ordinary O atom close to the interface between HfO2 and the underlying Si(001), 0.1 Å into the amorphous HfO2 from interface 2, the lower (001) face of Si against HfO2, total charge +1, reaction: H in a bond of the channel → H on the interface's O
functional: r2SCAN
remark: one path at one site in one model; an end point may not be fully relaxed; more than one step, with one saddle converged; the path dips below its end; only H's modes are counted; not checked against measurements
change in forward barrier height due to zero-point energy, for hydrogen: -0.095 eV
ZPE(TS) − ZPE(initial state), D isotope: -0.067 eV
ΔZPE‡_rev (H): -0.201 eV
zero-point contribution to the barrier of the back reaction with deuterium: -0.142 eV
ZPE(final state) − ZPE(initial state), H isotope: 0.107 eV
ZPE correction to ΔE_rxn with D in place of H: 0.075 eV

silicon dangling bond back-bonded to three silicon atoms near the interface of HfSiO4 with Si(001), 0.5 Å into the Si from interface 2, the lower (001) face of Si against HfSiO4, total charge 0, reaction: Si-F + H2O → Si-OH + HF
functional: r2SCAN
remark: one path at one site in one model; an end point may not be fully relaxed; only H's modes are counted, with one too many at the saddle; not checked against measurements
change in forward barrier height due to zero-point energy, for hydrogen: -0.027 eV
ZPE(TS) − ZPE(initial state), D isotope: -0.019 eV
ΔZPE‡_rev (H): 0.004 eV
zero-point contribution to the barrier of the back reaction with deuterium: 0.003 eV
ZPE(final state) − ZPE(initial state), H isotope: -0.032 eV
ZPE correction to ΔE_rxn with D in place of H: -0.022 eV